Task: estimate the PET-OMat-S (machine-learned potential) result for Mn substituting for V in Ti2VFe (P4/mmm) (1 in 8).
Answer: energy of substitution -0.8 eV

Q: What does vdW-DF3-opt2 give for a substitutional Zr impurity at the La site in ZnAg₄La (F4̄3m) (1 out of 4) (remark: doubtful: it includes the strain energy of another functional's geometry)?
A: The energy of substitution is 1.7 eV.

Q: What does PET-OMat-S (machine-learned potential) give for Al substituting for Pt in Ta5VPt2 (P-4m2) (1 in 8)?
A: The energy of substitution is 0.9 eV.

Task: estimate the r2SCAN result for a substitutional F impurity at the O site (next to 2 W) in TiWO₄ (Pmc2₁) (1 out of 16).
Answer: energy of substitution 0.9 eV

Task: estimate the PET-OMat-S (machine-learned potential) result for H substituting for Li in ferroelectric LiNbO3 (R3c) (1 in 14).
Answer: energy of substitution 2.2 eV

Task: estimate the AM05 result for a substitutional Ga impurity at the Si site in W₂Si (I4/mcm) (1 out of 8) (remark: doubtful: it includes the strain energy of another functional's geometry).
Answer: energy of substitution 1.4 eV

Q: What does PBEsol give for a substitutional Pb impurity at the Ag site in SnMnAg₂S₄ (I4̄2m) (1 out of 8)?
A: The energy of substitution is 0.2 eV.

Q: What does r2SCAN give for a substitutional S impurity at the N site (next to 6 V) in V₂Ti₂ZrN₅ (R3̄m) (1 out of 20) (remark: doubtful: the cells may be in different spin or electronic states, so their differences needn't come from the stated change)?
A: The energy of substitution is 0.0 eV.

Task: estimate the MACE-MPA-0 (machine-learned potential) result for a substitutional Si impurity at the Cu site in T′-lanthanum cuprate (1 out of 5) (remark: doubtful).
Answer: energy of substitution -5.2 eV

Q: What does rev-vdW-DF2 give for a substitutional Hf impurity at the Sr site in RhSrBaGe (R3m) (1 out of 7) (remark: doubtful: it includes the strain energy of another functional's geometry)?
A: The energy of substitution is 0.6 eV.

Q: What does r2SCAN give for Ra substituting for Rb in Rb2Cu2ZrS4 (P-1) (1 in 6)?
A: The energy of substitution is -0.8 eV.

Task: estimate the r2SCAN+SOC result for a substitutional Pb impurity at the Nb site in D022 Pd₃Nb (I4/mmm) (1 out of 9) (remark: doubtful: it includes the strain energy of another functional's geometry).
Answer: energy of substitution 0.9 eV

Q: What does r2SCAN give for a substitutional Mg impurity at the In site in orthorhombic indium monosulfide (Pnnm) (1 out of 16) (remark: doubtful: it relaxed to a cell whose proportions differ from the given one's by over 8%)?
A: The energy of substitution is 0.1 eV.

Q: What does SevenNet-0 (machine-learned potential) give for a substitutional Fe impurity at the Cu site in CuCo₂Ru (P4/mmm) (1 out of 8)?
A: The energy of substitution is -0.5 eV.

Q: What does PBEsol give for Sr substituting for La in BaLaO (P4/nmm) (1 in 8)?
A: The energy of substitution is 0.0 eV.

Q: What does PBEsol give for Li substituting for Sn in α-Sn (Fd-3m) (1 in 32) (remark: doubtful)?
A: The energy of substitution is 1.1 eV.

Task: estimate the rev-vdW-DF2 result for a substitutional Al impurity at the Pb site (site 1 of 2) in CdPbSe₂ (C2/m) (1 out of 12) (remark: doubtful: it includes the strain energy of another functional's geometry).
Answer: energy of substitution 0.2 eV

Q: What does MS1 give for a substitutional Ir impurity at the Pt site in L12 InPt₃ (Pm3̄m) (1 out of 24) (remark: doubtful: it includes the strain energy of another functional's geometry)?
A: The energy of substitution is 0.9 eV.

Q: What does HSE06 give for a substitutional In impurity at the Ga site (2-fold site) in Ga₄NiSc (P2₁/m) (1 out of 16)?
A: The energy of substitution is 0.6 eV.

Q: What does r2SCAN give for Ag substituting for Al in chalcopyrite CuAlSe2 (I-42d) (1 in 8)?
A: The energy of substitution is 2.6 eV.

Q: What does MACE-MPA-0 (machine-learned potential) give for a substitutional Cd impurity at the Al site in AlCoIrTa (R3m) (1 out of 8)?
A: The energy of substitution is 1.6 eV.

Task: estimate the MACE-MPA-0 (machine-learned potential) result for Si substituting for Hf in cotunnite HfO2 (Pnma) (1 in 16).
Answer: energy of substitution 3.8 eV

Task: estimate the LDA result for a substitutional Zn impurity at the Al site in ordered In₀.₃₇₅Ga₀.₃₇₅Al₀.₂₅P (P222) (1 out of 4) (remark: doubtful: it includes the strain energy of another functional's geometry).
Answer: energy of substitution 1.4 eV

Task: estimate the SevenNet-l3i5 (machine-learned potential) result for Ru substituting for Nb in fergusonite LaNbO4 (C2/c) (1 in 4) (remark: doubtful).
Answer: energy of substitution 7.1 eV

Q: What does SevenNet-0 (machine-learned potential) give for a substitutional Ge impurity at the As site in Sc₄AsS₂ (P2₁/m) (1 out of 4)?
A: The energy of substitution is 0.5 eV.

Q: What does HSE06+D3(BJ) give for a substitutional Co impurity at the Ga site in gallium(II) sulfide (R3̄m) (1 out of 14)?
A: The energy of substitution is 0.9 eV.

Q: What does HSE06 give for a substitutional I impurity at the Se site (site 1 of 3) in PdGeSe₃ (C2/m) (1 out of 18) (remark: doubtful: it includes the strain energy of another functional's geometry)?
A: The energy of substitution is 1.4 eV.

Q: What does HSE06 give for a substitutional Ga impurity at the Si site in Ti₂WC₂Si (P6₃/mmc) (1 out of 8)?
A: The energy of substitution is -0.2 eV.

Task: estimate the PBEsol result for Ge substituting for As in B3As2Sb (I-4m2) (1 in 10).
Answer: energy of substitution 0.8 eV

Q: What does HSE06 give for a substitutional Ge impurity at the Si site (site 4 of 4) in NiPdHf₂Si₄ (Pm) (1 out of 16)?
A: The energy of substitution is 0.1 eV.

Q: What does PET-OMat-S (machine-learned potential) give for a substitutional Fe impurity at the Ge site in Ti₅Ge₃ (P6₃/mcm) (1 out of 12)?
A: The energy of substitution is 1.8 eV.

Q: What does HSE06+D3(BJ) give for a substitutional Hf impurity at the Zr site (site 2 of 2) in ordered ZrW₀.₅Mo₀.₅S₄ (Pm) (1 out of 8) (remark: doubtful: it includes the strain energy of another functional's geometry)?
A: The energy of substitution is 0.1 eV.